| Formula | System | Method | ⟨r(Ti–O_phosphoryl)⟩ [Å] | Average Ti–O(oxo) bond length [Å] | Average Ti–OH₂ bond length [Å] | Count of donated hydrogen bonds to outer-sphere water | Number of H-bonds accepted from outer-shell waters |
|---|---|---|---|---|---|---|---|
| [TiO(H2PO4)2(H2O)3] dissolved in water | octahedral, singlet, ligand bound by 2 phosphoryl O, protonated at phosphoryl O ×4; ligand, in any protonation state: phosphate | B3LYP-D4/C-PCM with 12 explicit outer waters | 1.973 | 1.655 | 2.157 | 8 | 6 |